MgAuBi (space group F-43m, No. 216) / r²SCAN+rVV10 / density: 9.87 g/cm³ / energy above competing phases: 62 meV/atom / cohesive energy: 3.05 eV/atom / states at Fermi level: 0.19 per eV per atom
Li<sub>2</sub>Sc<sub>3</sub>AsS<sub>4</sub> (space group R-3m, No. 166), (01-15) slab / DFT-r2SCAN (remark: perhaps lowered by a distortion) / surface energy: 0.58 J/m2
V<sub>2</sub>AgZn<sub>4</sub>Ga (space group P4/mmm, No. 123) / DFT-HSE06 / calculated band gap: 0.00 eV
CuAl<sub>2</sub>SiTe<sub>6</sub> (space group P3, No. 143) / r²SCAN+rVV10 / volume: 29.0 Å³/atom